[WC] hexagonal Be3AlPBi2 [P-6m2, hexagonal]: theoretical bandgap energy = 0.00 eV
[GW (G0W0 from PBE)] rutile titania [P42/mnm, tetragonal], +2.25% (001) biaxial strain: theoretical bandgap energy = 3.06 eV [lab value: unstrained TiO2 (rutile, P42/mnm): band gap = 3.0 eV]
[HSE06@PBE] beta-sodium hydrogen sulfate: theoretical bandgap energy = 7.77 eV
[GW (G0W0 from PBE)] trigonal Sc2GaN3 [P-3m1, trigonal], lattice fixed to that of Sc2InN3: theoretical bandgap energy = 1.85 eV